First-principles data

Ag2 Au9 Cu1 [Cmmm, no. 65] (at a pressure of 4 GPa) was studied in HSE06, where its density of states within about 0.4 eV of the Fermi level equals 0.223 states/eV per atom.

Within PBEsol, Au1 Cd2 In2 Ru1 [P4/mmm, no. 123] (remark: doubtful) is found to have a density of states within about 0.4 eV of the Fermi level of 0.526 states/eV per atom.